{"compound": "α-cristobalite SiO2(101) with 4.9 single silanols per nm²", "system": "reaction Ge-O-H* + AlMe3 → Ge-O-AlMe2* + CH4 (next cycle's ligand exchange; following O-H* + GeCl4 → O-GeCl3* + HCl and then O-GeCl3* + H2O → O-GeCl2(OH)* + HCl and then O-GeCl2(OH)* + H2O → O-GeCl(OH)2* + HCl and then O-GeCl(OH)2* + H2O → O-Ge(OH)3* + HCl; the grafted Ge is bonded to one O of the surface), 1.63 nm² cell", "method": "HSE06-D3(BJ)//r2SCAN+rVV10 with a CCSD(T) cluster correction", "remark": "not checked against measurements", "adsorption energy E_ads of the reactant (negative = exothermic) [eV]": -1.22, "net energy change from isolated reactants to isolated products [eV]": -2.08, "energy of reaction with all products still adsorbed, relative to the isolated reactants [eV]": -2.34, "gaseous product desorption energy [eV]": 0.26}